First-principles data

CdAsP [I212121, no. 24] | vdW-DF3-opt2 | ΔH_f: 0.0 eV per atom
InTi2HfB [P4/mmm, no. 123] | r2SCAN meta-GGA | ΔH_f: -0.5 eV per atom